DFT results

| formula | symmetry | system | theory | remark | result | observed |
|---|---|---|---|---|---|---|
| Ga2InAs3 | I-4m2 | - | RPBE | doubtful: the gap is so narrow that the bands may be crossed or inverted | calculated smallest direct gap 0.020 eV | - |
| (100)-oriented Rh2YGe2 surface | I4/mmm | 8.2-Å-thick slab | PET-OMat-S (machine-learned potential) | - | surface energy 1.51 J/m² | - |
| SnZr2GeO8 | P2/m | - | SevenNet-l3i5 (machine-learned potential) | - | bulk modulus 192 GPa | - |
| AlN | F-43m | (110) surface, 7.8 Å film | GGA-PBEsol | - | electron affinity 3.30 eV | AlN (wurtzite, P63mc): electron affinity 1.9 eV (298 K) |
| Al2CS | P3m1 | - | GGA-PBEsol | - | hole mass (harmonic mean over directions) 0.525 m_e; shear modulus (Hill average) 59.12 GPa; Young's modulus (Hill average) 147.3 GPa; elastic constant C11 221.8 GPa; elastic constant C12 69.77 GPa | - |
| CrWN2 | P3m1 | - | r²SCAN | doubtful | density of states within about 0.4 eV of the Fermi level 0.556 states/eV per atom | - |
| Ni2Pt | Immm | - | SevenNet-l3i5 (machine-learned potential) | - | formation energy -0.08 eV per atom | - |
| rock-salt HfN | Fm-3m | - | GGA-PBE | - | density of states within about 0.2 eV of the Fermi level 0.295 states/eV per atom; mean Fermi velocity 11.09 10⁵ m/s | - |
| (100)-oriented SnSi3 surface | P2/m | d_slab = 11.4 Å, hydrogen termination | HSE06@PBE | - | electron affinity 3.61 eV | - |
| (100)-oriented Ga3As2P surface | I-4m2 | 8.0-Å-thick slab | GGA-PBEsol | doubtful: it includes the strain energy of another functional's geometry | surface energy 0.73 J/m² | - |
| HfVH4 | R-3m | - | GGA-PBE | - | density of states within about 0.4 eV of the Fermi level 0.480 states/eV per atom; spin polarisation near the Fermi level 7.45 %; largest spin moment on one atom 0.765 μB | - |
| MoWSeTe3 | P3m1 | neutral Mo_Se defect, 24-atom cell, chemical potentials of the pure elements | DFT-LDA | doubtful: it includes the strain energy of another functional's geometry | formation energy 5.04 eV | - |
| Sn2S3Te | R-3m | - | PET-OMAD-S+D3(BJ) (machine-learned potential) | - | elastic constant C44 26.33 GPa; Poisson's ratio (Hill average) 0.247; longitudinal speed of sound in a polycrystal 3.770 km/s; transverse speed of sound in a polycrystal 2.186 km/s; elastic Debye temperature 251.4 K | - |
| PtSeTe | P3m1 | neutral Te_Se defect, 27-atom cell, chemical potentials of the pure elements | r2SCAN+D3(BJ) | - | formation energy 0.11 eV | - |
| (001)-oriented CoFe2O3 surface | I4/mmm | 19.0-Å-thick slab | GGA-PBEsol | doubtful | surface energy 0.61 J/m² | - |
| (100)-oriented CdKSb surface | P4/nmm | 19.2-Å-thick slab | MACE-MPA-0 (machine-learned potential) | - | surface energy 0.37 J/m² | - |
| HFeSe2 | Pnma | - | SevenNet-0 (machine-learned potential) | - | bulk modulus 53 GPa | - |
| WMoS4 | P-6m2 | neutral W-on-S antisite (next to 3 Mo), 24-atom cell, from the pure elements | DFT-LDA | doubtful: it includes the strain energy of another functional's geometry | formation energy 6.86 eV | - |
| AgAl | R-3m | (10-10) surface, 6.7 Å film | WC | - | density of states within about 0.2 eV of the Fermi level 0.315 states/eV per atom | - |
| Mg2SeTe | Pmn21 | As substituting for Te, 1 in 8 | DFT-LDA | doubtful: the moment doesn't fit the electron count, so bands are partly filled on this k-mesh | net spin moment of the cell 0.778 μB; largest spin moment on one atom 0.162 μB | - |
| Fe5Co4Pt | P4/mmm | Ni substituting for Co (13-fold site), 25% Ni | GGA-PBE | - | density of states within about 0.4 eV of the Fermi level 1.152 states/eV per atom; spin polarisation near the Fermi level -39.68 %; net spin moment of the cell 16.6 μB; largest spin moment on one atom 2.825 μB | - |
| Sb2S3 | Pnma | sheet, 1 layer | DFT-LDA | - | calculated smallest direct gap 1.165 eV | bulk Sb2S3 (Pnma): smallest direct gap 1.72 eV (single crystal, optical absorption) |
| ZnMgSiS4 | Imma | - | GGA-PBEsol | - | bulk modulus 80 GPa | - |
| (100)-oriented monoclinic GaInO3 surface | - | 6.3-Å-thick slab | GGA-PBE | doubtful: it includes the strain energy of another functional's geometry | surface energy 0.33 J/m² | - |
| (001)-oriented CoLiAs surface | P4/nmm | 12.1-Å-thick slab | DFT-LDA | doubtful: it includes the strain energy of another functional's geometry | surface energy 0.62 J/m² | - |
| (010)-oriented Sn2Nb surface | Fddd | 7.4-Å-thick slab | GGA-PBEsol | - | work function 4.14 eV | - |
| W2S3Te | Imm2 | neutral S_W defect (site 3 of 3), 24-atom cell, chemical potentials of the pure elements | PET-OMAD-S (machine-learned potential) | doubtful: it includes the strain energy of another functional's geometry | formation energy 5.01 eV | - |
| γ-indium monoselenide | R3m | neutral Vac_Se defect (site 2 of 2), supercell size: 28 atoms | r2SCAN+D3(BJ) | - | mean outward shift of the defect site's first shell of neighbours -0.319 Å; largest shift of a host atom 0.364 Å | - |
| In4AsPN2 | P-42m | - | PET-MAD-S 1.6 (machine-learned potential) | - | formation energy -0.08 eV per atom | - |
| Nb3TaBi2Ge4Sb2 | I4mm | - | PET-OMat-S (machine-learned potential) | - | bulk modulus 116 GPa | - |
| (010)-oriented Mn3S2Se surface | Immm | 4.9-Å-thick slab | DFT-LDA | - | work function 4.67 eV | - |
| CoPdSi2 | P21 | (001) surface, 4.6 Å film | r²SCAN | - | work function 4.73 eV | - |